GaIn3P4 (space group Pmn21) / DFT-PBEsol / volume 23.9 Å3/atom
LaCuIn (space group P63/mmc) / DFT (r2SCAN) (remark: doubtful: it relaxed to a cell whose proportions differ from the given one's by over 8%) / ΔHf -0.40 eV atom⁻¹
SnHg4Se2Te3 (space group R3m), on the lattice of SnPb4Se2Te3 / DFT-PBEsol / density of states within about 0.2 eV of the Fermi energy 0.268 states/eV per atom
Ti2RhPtAl2 (space group P-6m2) / DFT (LDA) / calculated Eg 0.00 eV
CaPbSSe (space group R3m) / DFT (LDA) (remark: doubtful: it includes the strain energy of another functional's geometry) / ΔHf -1.37 eV atom⁻¹
BaGd2O3 (space group C2/m) / optPBE-vdW / magnetic moment 0.00 Bohr magnetons per atom
Ba2SrNSb (space group P4/mmm) / DFT-PBEsol / volume 30.5 Å3/atom
MgCu2SiSe4 (space group I-42m) / PET-OMat-S (machine-learned potential) / bulk modulus 61 GPa